Relaxed structures from a DFT study of interstitial H in amorphous In2O3 (in cells of 150 atoms)

They can include metastable forms and reference structures, such as a clean host or a free molecule. Learned potentials proposed many of the starting structures, and made any amorphous part.

A periodic cell (HIn60O90, charge +1), relaxed in r2SCAN:
151
Lattice="12.5541 0 0 0 12.5541 0 0 0 12.5541" pbc="T T T"
O 1.28 10.634 0.03
In 1.53 0.269 0.053
O 7.904 10.252 0.284
O 2.446 8.081 0.54
In 9.94 9.037 0.606
In 3.337 10.157 0.811
O 3.24 12.317 1.089
O 2.307 3.005 1.173
O 11.81 7.517 1.186
In 0.574 9.101 1.196
O 11.344 2.279 1.319
O 5.405 2.438 1.314
O 8.496 2.77 1.335
O 6.081 7.344 1.324
H 8.767 1.81 1.36
In 8.231 6.299 1.384
In 2.025 6.16 1.538
In 11.306 0 1.595
In 5.224 0.246 1.707
O 9.165 0.161 1.692
In 6.787 9.283 1.711
O 4.021 5.414 1.8
O 10.105 5.361 1.825
O 11.335 10.24 1.813
O 0.234 4.993 1.945
O 0.77 0.623 2.138
O 5.096 10.579 2.066
O 8.696 8.235 2.187
In 0.629 2.906 2.371
In 3.801 3.195 2.58
O 1.925 10.113 2.553
In 10.125 3.465 2.691
In 6.92 2.944 2.792
O 7.142 5.111 2.827
In 11.71 6.372 3.138
In 5.416 6.532 3.128
O 6.742 0.748 3.206
O 1.638 7.126 3.343
In 2.281 12.226 3.264
O 3.919 0.991 3.356
O 7.333 10.211 3.553
In 8.469 12.058 3.641
O 10.875 12.237 3.641
In 11.37 10.129 3.94
O 11.765 2.837 3.962
O 2.162 3.687 3.985
O 4.478 8.471 4.027
O 5.266 3.234 4.098
O 8.563 3.197 4.211
O 10.913 8.034 4.17
In 2.27 9.018 4.316
In 5.287 10.364 4.289
In 8.623 8.589 4.373
O 7.006 7.231 4.477
O 10.227 5.341 4.643
In 8.157 5.455 4.764
O 3.21 11.004 4.825
In 11.825 0.91 4.949
In 5.357 1.108 4.919
O 4.497 5.831 4.865
In 2.249 5.739 4.984
O 9.559 10.361 5.014
O 1.369 0.723 5.054
O 0.466 9.93 5.116
O 0.136 5.785 5.188
O 8.559 0.434 5.489
O 5.848 11.777 5.64
In 11.517 4.038 5.772
In 2.114 2.645 5.881
O 2.627 7.698 5.916
In 5.169 4.131 6.042
In 4.929 7.58 5.983
In 11.178 7.014 6.125
In 8.421 2.369 6.211
O 9.136 7.488 6.207
O 10.649 2.135 6.336
O 3.743 1.483 6.44
O 6.301 2.285 6.395
O 7.131 4.896 6.451
O 3.079 4.468 6.631
O 6.224 9.077 6.589
O 11.553 12.041 6.563
In 2.622 12.094 6.624
In 9.467 11.671 6.728
O 0.505 3.305 6.997
In 12.535 10.269 7.154
O 12.35 8.11 7.529
O 11.138 5.236 7.572
In 6.146 11.077 7.594
In 7.936 8.275 7.659
O 1.98 10.281 7.659
O 1.191 0.766 7.903
O 4.281 6.983 7.911
In 2.175 8.108 7.874
O 8.327 10.366 7.875
In 11.673 1.251 8.007
O 4.137 11.985 8.104
In 5.081 1.564 8.186
O 8.692 3.034 8.245
O 6.787 0.41 8.321
O 5.2 3.873 8.331
O 9.925 0.132 8.646
In 7.146 4.584 8.553
In 0.469 4.669 8.663
In 3.576 5.133 8.788
O 6.936 6.831 8.836
O 1.732 6.336 8.964
O 11.591 10.287 9.05
In 10.266 4.342 9.335
O 5.59 9.976 9.273
O 9.411 8.288 9.386
In 8.272 1.184 9.513
O 11.681 2.759 9.503
In 11.506 7.895 9.497
In 2.047 1.455 9.634
O 2.152 3.694 9.565
In 5.137 7.923 9.626
O 3.03 8.764 9.705
In 9.564 10.546 9.674
In 3.422 10.844 9.728
O 4.097 1.448 10.07
O 8.504 5.055 10.069
O 11.637 5.878 10.171
O 6.979 2.661 10.513
O 7.985 11.646 10.489
O 1.777 12.017 10.451
In 8.147 7.054 10.678
O 4.09 6.415 10.769
O 0.295 8.523 10.94
In 12.534 10.718 10.933
In 2.087 7.386 11.04
O 6.537 8.246 11.229
In 6.39 10.402 11.207
O 9.304 1.512 11.408
O 1.103 2.054 11.486
O 10.502 10.226 11.551
O 4.362 10.446 11.613
In 5.342 2.085 11.667
In 11.405 2.103 11.655
O 4.353 3.926 11.704
O 10.47 4.028 11.705
In 8.381 3.574 11.805
In 2.295 3.798 11.762
O 11.924 0.06 12.106
O 1.338 5.645 12.096
O 9.514 7.119 12.26
O 6.244 0.212 12.393
O 7.213 5.259 12.391
In 8.346 12.362 12.417
In 5.161 5.729 12.479
In 11.422 5.798 12.456

A periodic cell (HIn60O90, charge +1), relaxed in HSE06:
151
Lattice="12.5541 0 0 0 12.5541 0 0 0 12.5541" pbc="T T T"
O 1.268 10.621 0.034
In 1.513 0.25 0.054
O 7.87 10.263 0.28
O 2.432 8.094 0.54
In 9.963 9.02 0.609
In 3.336 10.168 0.81
O 3.229 12.316 1.083
O 2.288 3.069 1.192
O 11.811 7.525 1.164
In 0.584 9.105 1.224
O 11.343 2.278 1.32
O 5.385 2.445 1.331
O 8.483 2.755 1.337
O 6.099 7.361 1.346
H 8.753 1.802 1.358
In 8.211 6.309 1.385
In 2.03 6.164 1.538
In 11.306 0.003 1.599
O 9.163 0.134 1.692
In 5.203 0.258 1.711
In 6.793 9.298 1.725
O 4.033 5.441 1.797
O 11.345 10.233 1.822
O 0.221 5.021 1.947
O 10.079 5.36 1.862
O 0.776 0.631 2.133
O 5.09 10.587 2.071
O 8.707 8.249 2.168
In 0.616 2.928 2.369
In 3.794 3.208 2.579
O 1.933 10.113 2.562
In 10.115 3.445 2.671
In 6.904 2.94 2.791
O 7.131 5.102 2.819
In 11.674 6.364 3.133
In 5.428 6.548 3.138
O 6.727 0.748 3.21
O 1.703 7.122 3.349
In 2.269 12.235 3.273
O 3.911 0.984 3.361
O 7.321 10.216 3.558
In 8.454 12.06 3.639
O 10.906 12.25 3.636
In 11.367 10.139 3.938
O 11.753 2.851 3.953
O 2.167 3.695 3.989
O 5.253 3.229 4.097
O 4.488 8.489 4.061
O 8.566 3.195 4.195
O 10.916 8.034 4.15
In 2.266 9.023 4.33
In 5.271 10.383 4.277
O 7.061 7.224 4.446
In 8.641 8.595 4.362
In 8.158 5.437 4.728
O 10.22 5.365 4.701
O 3.186 11.015 4.831
In 5.342 1.101 4.921
O 4.525 5.855 4.877
In 11.823 0.92 4.956
In 2.255 5.746 4.982
O 9.549 10.385 4.974
O 1.357 0.734 5.067
O 0.444 9.905 5.117
O 0.136 5.798 5.171
O 8.574 0.442 5.479
O 5.821 11.77 5.648
In 11.533 4.046 5.771
In 2.128 2.648 5.869
O 2.625 7.703 5.934
In 5.188 4.135 6.026
In 4.903 7.6 6.002
In 11.177 7.015 6.112
In 8.416 2.373 6.199
O 9.173 7.572 6.22
O 10.671 2.144 6.337
O 6.292 2.271 6.383
O 7.16 4.86 6.418
O 3.728 1.466 6.455
O 3.108 4.464 6.606
O 6.218 9.061 6.62
O 11.536 12.03 6.557
In 2.61 12.088 6.644
In 9.459 11.67 6.716
O 0.536 3.336 6.975
In 12.517 10.264 7.152
O 12.325 8.112 7.531
O 11.161 5.223 7.588
O 1.951 10.271 7.642
In 6.132 11.072 7.602
In 7.944 8.293 7.659
O 1.161 0.763 7.937
O 4.292 6.966 7.918
In 2.159 8.113 7.886
O 8.337 10.377 7.877
In 11.65 1.237 8.015
O 4.12 11.956 8.119
In 5.078 1.567 8.176
O 8.678 3.028 8.23
O 6.761 0.402 8.343
O 5.221 3.89 8.318
In 7.165 4.599 8.518
O 9.901 0.142 8.629
In 0.478 4.667 8.652
In 3.572 5.119 8.755
O 6.969 6.825 8.812
O 1.74 6.326 8.943
O 11.587 10.321 9.049
In 10.274 4.336 9.336
O 5.602 9.958 9.277
O 9.422 8.292 9.391
In 8.261 1.179 9.513
O 11.66 2.747 9.506
In 11.503 7.883 9.491
In 2.047 1.44 9.647
O 2.147 3.699 9.565
In 5.152 7.899 9.615
O 3.05 8.757 9.693
In 9.573 10.55 9.68
In 3.442 10.829 9.754
O 4.095 1.479 10.047
O 8.509 5.04 10.056
O 11.622 5.878 10.187
O 6.99 2.643 10.538
O 7.994 11.63 10.506
O 1.797 12 10.466
In 8.172 7.041 10.658
O 4.107 6.419 10.784
O 0.338 8.522 10.86
In 12.546 10.69 10.927
In 2.111 7.384 11.043
O 6.561 8.214 11.197
In 6.412 10.351 11.196
O 9.299 1.501 11.408
O 1.115 2.044 11.493
O 10.526 10.167 11.541
O 4.39 10.435 11.626
In 5.338 2.091 11.66
In 11.393 2.092 11.658
O 4.342 3.912 11.725
O 10.465 4.021 11.725
In 8.379 3.572 11.803
In 2.291 3.798 11.759
O 11.92 0.058 12.115
O 1.373 5.65 12.1
O 9.504 7.102 12.266
O 6.231 0.257 12.416
O 7.21 5.247 12.403
In 8.304 12.377 12.427
In 5.163 5.707 12.483
In 11.396 5.804 12.455

A periodic cell (HIn60O90, charge -1), relaxed in r2SCAN:
151
Lattice="12.5541 0 0 0 12.5541 0 0 0 12.5541" pbc="T T T"
In 11.344 5.907 0.009
In 1.521 0.363 0.07
O 1.277 10.748 0.069
O 7.641 10.274 0.315
O 2.467 8.145 0.537
In 9.623 9.456 0.634
In 3.281 10.18 0.831
In 0.495 9.117 1.013
O 2.319 2.898 1.104
O 3.187 12.333 1.123
O 11.4 2.238 1.174
O 5.303 2.513 1.243
O 8.374 2.664 1.196
O 12.141 7.324 1.343
In 8.261 6.373 1.445
O 6.004 7.387 1.372
In 1.933 6.246 1.531
O 9.25 11.875 1.487
In 11.266 12.534 1.602
In 5.137 0.29 1.693
O 3.991 5.428 1.793
In 6.662 9.319 1.82
O 11.34 10.191 1.766
O 0.266 4.945 1.948
O 10.028 5.233 1.999
O 0.721 0.644 2.122
O 4.991 10.626 2.144
O 8.619 8.35 2.23
In 0.606 2.913 2.311
In 3.776 3.262 2.548
In 10.004 3.014 2.582
O 1.825 10.071 2.585
In 6.897 2.974 2.652
O 7.053 5.154 2.765
O 6.708 0.765 3.118
In 11.603 6.183 3.196
In 5.377 6.547 3.182
O 10.192 0.851 3.33
In 2.206 12.191 3.257
O 3.857 0.998 3.367
O 1.867 7.082 3.404
In 8.449 12.102 3.553
O 7.237 10.237 3.67
H 12.123 11.732 3.75
O 11.788 2.953 3.927
O 2.17 3.706 3.903
In 11.546 9.961 3.874
O 5.269 3.255 4.065
O 10.878 7.954 4.103
O 4.524 8.448 4.102
O 8.469 3.23 4.202
In 2.286 8.969 4.343
In 5.21 10.392 4.345
In 8.661 8.664 4.394
O 7.086 7.226 4.518
In 8.081 5.356 4.702
O 9.685 10.558 4.7
In 11.725 0.861 4.755
O 3.109 10.973 4.839
In 5.331 1.152 4.875
O 4.502 5.798 4.945
O 1.308 0.693 5.008
O 10.117 5.478 5.007
In 2.252 5.741 4.968
O 0.114 5.759 5.176
O 0.415 9.501 5.272
O 8.279 0.299 5.54
In 2.058 2.587 5.69
O 5.611 11.828 5.711
In 11.393 4.001 5.771
O 2.701 7.679 5.992
In 8.358 2.272 6.149
In 5.129 4.133 6.098
In 4.963 7.544 6.079
O 10.554 2.055 6.218
In 11.253 7.095 6.162
O 9.362 8 6.325
O 3.685 1.54 6.426
O 6.228 2.295 6.388
O 7.055 4.986 6.455
O 11.545 12.01 6.457
O 2.766 4.478 6.643
In 9.48 11.639 6.628
In 2.618 12.111 6.635
O 6.206 9.079 6.697
O 0.395 3.046 6.851
In 12.549 10.276 7.181
In 6.154 11.147 7.605
O 11.461 5.237 7.659
O 12.394 8.112 7.692
In 7.961 8.33 7.747
O 1.995 10.296 7.678
O 1.142 0.66 7.927
In 11.655 1.281 7.9
In 2.165 8.102 7.915
O 8.299 10.461 7.868
O 4.363 6.901 8.007
O 8.616 2.978 8.117
In 0.975 4.664 8.073
O 4.094 12.063 8.142
In 5.034 1.595 8.181
O 5.207 3.91 8.316
O 6.727 0.454 8.404
In 7.261 4.575 8.533
O 9.906 0.139 8.568
O 7.02 6.802 8.871
O 1.845 6.32 9.045
O 11.591 10.375 9.059
In 3.791 5.157 9.229
O 5.574 10.08 9.295
In 8.296 1.275 9.452
O 11.608 2.669 9.492
O 2.206 3.675 9.504
In 10.654 4.563 9.522
O 9.351 8.415 9.46
In 2.033 1.46 9.588
In 5.215 7.998 9.607
In 11.46 8.138 9.657
O 3.065 8.795 9.699
In 9.528 10.704 9.679
In 3.426 10.876 9.752
O 8.7 5.053 10.012
O 4.079 1.51 10.083
O 7.002 2.783 10.515
O 11.516 6.239 10.454
O 1.804 12.062 10.474
O 8.01 11.787 10.616
In 8.207 7.04 10.747
O 4.169 6.58 10.863
In 12.546 10.851 10.935
In 2.106 7.445 11.053
O 0.376 8.68 11.06
O 6.598 8.309 11.168
In 6.387 10.49 11.218
O 9.323 1.612 11.325
O 1.094 2.074 11.425
O 4.331 4.083 11.51
O 10.529 10.143 11.463
In 11.415 2.098 11.577
In 5.335 2.21 11.619
O 10.575 4.094 11.75
O 4.351 10.504 11.65
In 8.448 3.649 11.828
In 2.254 3.805 11.75
O 11.909 0.063 12.079
O 1.456 5.68 12.083
O 7.266 5.417 12.322
O 6.163 0.329 12.39
O 9.501 7.28 12.428
In 8.243 0.207 12.514
In 5.186 5.818 12.544

A periodic cell (HIn60O90, charge -1), relaxed in HSE06:
151
Lattice="12.5541 0 0 0 12.5541 0 0 0 12.5541" pbc="T T T"
In 11.264 5.931 0.03
In 1.503 0.341 0.074
O 1.262 10.726 0.075
O 7.65 10.254 0.302
O 2.457 8.165 0.535
In 9.636 9.442 0.629
In 3.284 10.194 0.823
O 2.308 2.942 1.123
In 0.515 9.131 1.086
O 3.182 12.333 1.112
O 11.404 2.248 1.18
O 8.38 2.74 1.226
O 5.293 2.509 1.259
O 12.141 7.338 1.318
In 8.234 6.38 1.444
O 6.018 7.398 1.388
In 1.947 6.255 1.531
O 9.242 11.901 1.49
In 11.26 12.544 1.61
In 5.126 0.3 1.698
O 4.011 5.449 1.797
In 6.676 9.329 1.822
O 11.333 10.191 1.781
O 0.285 4.973 1.979
O 10.035 5.274 1.988
O 0.722 0.644 2.117
O 4.995 10.624 2.135
O 8.629 8.357 2.219
In 0.599 2.933 2.311
In 3.777 3.284 2.544
In 10.004 3.02 2.582
O 1.844 10.078 2.598
In 6.889 2.977 2.66
O 7.052 5.158 2.772
O 6.699 0.768 3.126
In 11.608 6.201 3.188
In 5.396 6.562 3.197
O 10.205 0.847 3.333
In 2.191 12.2 3.27
O 3.856 0.973 3.372
O 1.903 7.092 3.406
In 8.444 12.117 3.551
O 7.233 10.245 3.66
H 12.132 11.74 3.746
O 11.778 2.965 3.919
O 2.182 3.706 3.911
In 11.522 9.986 3.893
O 5.255 3.249 4.064
O 10.891 7.962 4.099
O 4.527 8.465 4.132
O 8.472 3.236 4.197
In 5.199 10.409 4.324
In 8.665 8.671 4.38
In 2.277 8.981 4.364
O 7.126 7.224 4.492
In 8.103 5.362 4.687
O 9.665 10.563 4.704
In 11.715 0.881 4.769
In 5.316 1.137 4.876
O 3.096 10.984 4.851
O 1.289 0.704 5.012
O 10.131 5.474 5.012
In 2.257 5.744 4.965
O 4.522 5.818 4.958
O 0.119 5.777 5.177
O 0.404 9.526 5.268
O 8.301 0.326 5.528
In 2.07 2.585 5.685
O 5.625 11.811 5.707
In 11.415 4.011 5.772
O 2.687 7.689 6.013
In 8.343 2.292 6.137
In 5.154 4.14 6.085
In 11.247 7.095 6.145
In 4.921 7.568 6.097
O 10.563 2.079 6.229
O 9.364 7.997 6.307
O 3.664 1.509 6.436
O 6.202 2.279 6.376
O 7.097 4.928 6.425
O 11.521 12.016 6.456
O 2.774 4.478 6.624
In 9.462 11.661 6.632
O 6.204 9.052 6.729
In 2.599 12.106 6.655
O 0.413 3.056 6.837
In 12.52 10.286 7.177
In 6.144 11.133 7.61
O 11.485 5.219 7.683
O 12.365 8.119 7.675
In 7.978 8.332 7.731
O 1.953 10.295 7.671
In 11.638 1.29 7.912
In 2.117 8.117 7.924
O 8.306 10.459 7.856
O 1.119 0.67 7.959
O 4.39 6.867 8.004
O 8.566 2.944 8.108
In 0.999 4.659 8.056
O 4.08 12.033 8.148
In 5.032 1.584 8.168
O 5.224 3.921 8.304
O 6.71 0.439 8.411
In 7.276 4.581 8.507
O 9.89 0.146 8.568
O 7.056 6.792 8.841
O 1.849 6.322 9.022
O 11.58 10.388 9.056
In 3.793 5.153 9.213
O 5.575 10.057 9.291
In 8.28 1.269 9.453
O 11.574 2.659 9.514
O 2.21 3.68 9.505
In 10.677 4.572 9.55
O 9.36 8.411 9.451
In 2.038 1.445 9.608
In 5.225 7.973 9.578
In 11.461 8.131 9.641
O 3.086 8.78 9.674
In 9.534 10.695 9.67
In 3.435 10.857 9.765
O 8.707 5.033 9.998
O 4.085 1.53 10.061
O 7.011 2.757 10.546
O 11.485 6.255 10.489
O 1.816 12.041 10.487
O 7.996 11.739 10.601
In 8.216 7.021 10.721
O 4.188 6.559 10.849
In 12.548 10.829 10.938
O 0.418 8.689 10.954
In 2.126 7.45 11.053
O 6.604 8.275 11.132
In 6.395 10.425 11.204
O 9.308 1.578 11.343
O 1.109 2.065 11.436
O 4.337 4.06 11.539
O 10.531 10.136 11.463
In 11.399 2.087 11.588
In 5.338 2.199 11.622
O 4.367 10.488 11.651
In 8.442 3.636 11.836
In 2.266 3.8 11.753
O 10.56 4.09 11.76
O 11.911 0.059 12.089
O 1.534 5.687 12.087
O 7.261 5.415 12.322
O 6.168 0.347 12.415
O 9.466 7.281 12.423
In 8.232 0.138 12.482
In 5.187 5.803 12.542

A periodic cell (HIn60O90, charge +1), relaxed in r2SCAN:
151
Lattice="12.5541 0 0 0 12.5541 0 0 0 12.5541" pbc="T T T"
In 1.543 0.302 0.031
O 1.284 10.663 0.006
O 7.823 10.269 0.292
O 2.492 8.091 0.514
In 9.753 9.186 0.562
In 3.322 10.152 0.807
H 10.091 2.146 1.089
In 0.562 9.085 1.087
O 3.204 12.311 1.11
O 11.068 2.073 1.237
O 2.328 2.905 1.173
O 12.151 7.302 1.218
O 5.408 2.443 1.29
O 6.011 7.356 1.332
O 8.576 2.942 1.366
In 8.27 6.305 1.402
In 1.959 6.188 1.521
In 11.32 12.383 1.55
In 5.193 0.256 1.699
In 6.717 9.278 1.721
O 9.22 12.306 1.698
O 3.982 5.405 1.789
O 10.178 5.425 1.792
O 11.323 10.1 1.769
O 0.284 4.856 2.004
O 0.718 0.675 2.1
O 5.057 10.596 2.074
O 8.648 8.253 2.187
In 0.72 2.878 2.499
O 1.869 10.102 2.538
In 3.834 3.224 2.564
In 6.975 2.921 2.712
In 10.014 3.623 2.848
O 7.168 5.147 2.839
In 11.781 6.332 3.141
In 5.397 6.504 3.124
O 6.751 0.719 3.169
In 2.255 12.231 3.235
O 3.912 0.99 3.349
O 1.667 7.072 3.377
O 7.275 10.165 3.582
In 8.44 11.986 3.627
O 10.978 12.123 3.618
O 11.699 2.795 3.907
In 11.369 10.033 3.917
O 2.187 3.646 4.021
O 4.465 8.47 4.039
O 5.314 3.234 4.064
O 10.884 7.958 4.164
O 8.459 3.199 4.306
In 2.262 8.99 4.295
In 5.24 10.377 4.288
In 8.577 8.559 4.381
O 6.952 7.221 4.522
O 10.187 5.224 4.561
In 8.109 5.446 4.834
O 3.172 11.003 4.804
In 11.802 0.868 4.914
In 5.374 1.121 4.885
O 4.483 5.81 4.861
O 1.35 0.734 5.015
In 2.255 5.722 5.008
O 9.554 10.31 4.999
O 0.443 9.83 5.121
O 0.111 5.759 5.183
O 8.605 0.391 5.454
O 5.83 11.784 5.637
In 11.502 4.011 5.771
In 2.11 2.618 5.926
O 2.63 7.685 5.917
In 5.164 4.114 6.038
In 4.971 7.558 5.974
In 11.187 7.012 6.137
In 8.413 2.299 6.238
O 9.122 7.413 6.202
O 10.66 2.103 6.316
O 3.756 1.469 6.417
O 6.296 2.278 6.396
O 7.051 4.972 6.519
O 3.084 4.454 6.648
O 6.249 9.059 6.631
O 11.569 12.014 6.559
In 2.64 12.085 6.607
In 9.486 11.627 6.714
O 0.502 3.334 6.996
In 12.542 10.233 7.143
O 11.118 5.226 7.548
O 12.34 8.09 7.552
O 1.985 10.288 7.649
In 6.163 11.069 7.585
In 7.957 8.239 7.688
O 1.227 0.81 7.854
O 4.298 6.99 7.909
In 2.217 8.114 7.869
O 8.342 10.351 7.881
In 11.686 1.218 7.976
O 4.149 11.989 8.095
In 5.088 1.547 8.171
O 8.688 3.026 8.24
O 6.814 0.411 8.307
O 5.194 3.843 8.356
O 9.925 0.127 8.634
In 7.136 4.566 8.606
In 0.478 4.704 8.653
In 3.597 5.136 8.806
O 6.943 6.817 8.884
O 1.752 6.351 8.964
O 11.592 10.28 9.039
In 10.271 4.332 9.323
O 5.59 10.002 9.279
O 9.4 8.29 9.409
In 8.277 1.193 9.531
O 11.674 2.731 9.454
In 11.492 7.92 9.526
In 2.064 1.486 9.607
O 2.147 3.71 9.572
In 5.157 7.94 9.624
O 3.035 8.785 9.707
In 9.552 10.582 9.679
In 3.437 10.864 9.729
O 4.109 1.455 10.064
O 8.538 5.046 10.092
O 11.648 5.881 10.139
O 1.785 12.049 10.419
O 7.996 11.695 10.54
O 7.019 2.7 10.553
In 8.139 7.036 10.732
O 4.1 6.431 10.753
In 12.552 10.739 10.897
In 2.101 7.384 11.028
O 0.294 8.527 10.981
O 6.541 8.278 11.235
In 6.386 10.44 11.207
O 9.32 1.52 11.409
O 1.093 2.068 11.462
In 11.427 2.053 11.535
O 10.512 10.247 11.523
O 4.358 10.494 11.621
In 5.347 2.127 11.651
O 4.356 3.962 11.703
O 10.54 4.003 11.692
In 2.301 3.792 11.791
In 8.414 3.604 11.895
O 11.954 0.037 12.062
O 1.347 5.63 12.081
O 7.235 5.385 12.343
O 9.578 7.199 12.279
O 6.203 0.234 12.382
In 11.438 5.802 12.423
In 5.154 5.779 12.484
In 8.286 12.492 12.481

A periodic cell (HIn60O90, charge +1), relaxed in HSE06:
151
Lattice="12.5541 0 0 0 12.5541 0 0 0 12.5541" pbc="T T T"
In 1.527 0.282 0.032
O 1.271 10.644 0.012
O 7.812 10.258 0.297
O 2.482 8.106 0.513
In 9.75 9.188 0.559
In 3.319 10.163 0.804
H 10.085 2.153 1.095
In 0.572 9.088 1.127
O 3.193 12.311 1.106
O 11.059 2.064 1.225
O 2.32 2.952 1.187
O 12.157 7.303 1.202
O 5.402 2.448 1.304
O 6.018 7.367 1.345
O 8.577 2.952 1.38
In 8.262 6.312 1.403
In 1.966 6.193 1.519
In 11.315 12.395 1.556
In 5.177 0.267 1.701
In 6.714 9.286 1.734
O 9.213 12.291 1.702
O 3.996 5.424 1.787
O 10.169 5.431 1.809
O 11.32 10.093 1.772
O 0.291 4.875 2.02
O 0.726 0.69 2.097
O 5.051 10.601 2.075
O 8.647 8.259 2.178
In 0.724 2.898 2.509
O 1.879 10.105 2.549
In 3.837 3.243 2.557
In 6.97 2.918 2.715
O 7.17 5.149 2.838
In 10.005 3.633 2.859
In 11.777 6.337 3.129
In 5.409 6.512 3.128
O 6.732 0.719 3.177
In 2.244 12.244 3.241
O 3.908 0.981 3.351
O 1.697 7.078 3.375
O 7.255 10.169 3.586
In 8.412 11.986 3.623
O 11.019 12.127 3.613
O 11.691 2.803 3.897
In 11.36 10.038 3.912
O 2.195 3.654 4.022
O 5.304 3.23 4.061
O 10.885 7.955 4.15
O 4.464 8.494 4.071
O 8.453 3.196 4.303
In 2.253 8.998 4.311
In 5.215 10.4 4.274
In 8.581 8.565 4.37
O 6.976 7.223 4.51
O 10.179 5.218 4.587
In 8.109 5.446 4.817
O 3.146 11.02 4.811
In 11.803 0.874 4.92
In 5.356 1.116 4.887
O 4.5 5.832 4.863
O 1.341 0.751 5.028
In 2.259 5.733 5.003
O 9.54 10.327 4.961
O 0.419 9.808 5.118
O 0.108 5.767 5.168
O 8.614 0.395 5.444
O 5.804 11.777 5.645
In 11.518 4.013 5.773
In 2.122 2.627 5.914
O 2.622 7.686 5.926
In 5.177 4.118 6.022
In 4.962 7.575 5.979
In 11.184 7.009 6.119
In 8.404 2.298 6.228
O 9.139 7.454 6.2
O 10.682 2.105 6.316
O 3.738 1.456 6.436
O 6.283 2.265 6.386
O 7.067 4.945 6.492
O 3.112 4.453 6.624
O 11.551 11.999 6.554
In 2.627 12.083 6.63
O 6.247 9.044 6.666
In 9.478 11.624 6.698
O 0.534 3.367 6.981
In 12.528 10.223 7.139
O 12.303 8.091 7.543
O 11.133 5.21 7.556
O 1.962 10.271 7.625
In 6.149 11.065 7.592
In 7.971 8.25 7.684
O 1.194 0.797 7.892
O 4.306 6.984 7.908
In 2.224 8.119 7.876
O 8.355 10.355 7.877
In 11.662 1.196 7.984
O 4.131 11.968 8.111
In 5.082 1.548 8.166
O 8.669 3.014 8.225
O 6.786 0.403 8.333
O 5.212 3.86 8.351
O 9.899 0.13 8.618
In 7.15 4.58 8.574
In 0.485 4.71 8.646
In 3.595 5.129 8.78
O 1.763 6.349 8.943
O 6.97 6.813 8.861
O 11.594 10.31 9.038
In 10.277 4.322 9.325
O 5.597 9.992 9.285
O 9.411 8.287 9.406
In 8.265 1.185 9.535
O 11.646 2.708 9.459
In 11.492 7.908 9.512
In 2.062 1.473 9.621
O 2.142 3.715 9.571
In 5.173 7.922 9.609
O 3.056 8.782 9.7
In 9.565 10.586 9.675
In 3.459 10.854 9.759
O 4.107 1.488 10.049
O 8.54 5.032 10.076
O 11.643 5.876 10.144
O 1.807 12.033 10.44
O 7.035 2.679 10.588
O 8.004 11.674 10.557
In 8.159 7.023 10.712
O 4.118 6.433 10.758
O 0.325 8.522 10.908
In 0.002 10.712 10.899
In 2.12 7.387 11.031
O 6.565 8.255 11.201
In 6.409 10.397 11.198
O 9.32 1.501 11.412
In 11.419 2.041 11.539
O 1.101 2.059 11.469
O 10.521 10.21 11.51
O 4.388 10.488 11.636
In 5.349 2.131 11.65
O 4.352 3.951 11.728
O 10.536 4 11.702
In 2.302 3.791 11.788
In 8.419 3.598 11.905
O 11.953 0.028 12.072
O 1.386 5.636 12.085
O 9.57 7.196 12.28
O 6.206 0.266 12.409
O 7.24 5.38 12.352
In 11.41 5.814 12.422
In 5.161 5.767 12.483
In 8.271 12.492 12.488
